Zr diffusion along the Σ13 (320)[001] symmetric tilt grain boundary in fcc Cu
functional: PBEsol
remark: the same calculation in r2SCAN missed its lab check
sum of migration energy along [001] and any defect formation energy: 1.57 eV
sum of migration energy along [2-30] and any defect formation energy: 2.27 eV

F diffusion along the Σ5 (001) twist grain boundary in fcc Rh
functional: r2SCAN
remark: this method missed its lab check
sum of migration energy along [310] and any defect formation energy: 1.52 eV
sum of migration energy along [-130] and any defect formation energy: 1.52 eV
activation energy difference relative to bulk diffusion, along the easiest direction: -0.94 eV
effective boundary activation energy with segregation, Qgb + E_seg, minus the bulk activation energy (lowest-Q direction): -2.31 eV

Ir diffusion in bulk hcp Ru
functional: r2SCAN
remark: this method missed its lab check
Ea (diffusion, incl. any defect formation): 5.39 eV